Computed values

1. TaNbRu2Co2 in Imm2, #44, uniaxial strain ε = -1.5% along [010]: r2SCAN DOS within ~0.2 eV of EF 1.292 states/eV per atom, strain energy per atom 2.779 meV/atom, axial stress under uniaxial loading (tensile positive) -4.220 GPa
2. ZrPtAs2Cl2 in P2/m, at 1.5 GPa: PBE+D3(BJ) DOS within ~0.2 eV of EF 0.387 states/eV per atom
3. SiSn in R3m, -1.5% uniaxial strain along [11-20]: revPBE+D3(BJ) DOS within ~0.2 eV of EF 0.109 states/eV per atom
4. antiperovskite Ni3CdN: PBEsol DOS within ~0.2 eV of EF 0.635 states/eV per atom
5. SnCdTe2, two-dimensional crystal: PBEsol DOS within ~0.2 eV of EF 0.379 states/eV per atom
6. RhPt in P4/mmm, +1.6% biaxial strain in the (110) plane: PW91 DOS within ~0.2 eV of EF 1.775 states/eV per atom
7. TiNbV2N4 in P3m1, -1.5% biaxial strain in the (0001) plane: r2SCAN DOS within ~0.2 eV of EF 0.432 states/eV per atom
8. VTe2, two-dimensional crystal: PBEsol (remark: doubtful) DOS within ~0.2 eV of EF 0.676 states/eV per atom, max. atomic spin moment ms 0.625 μ_B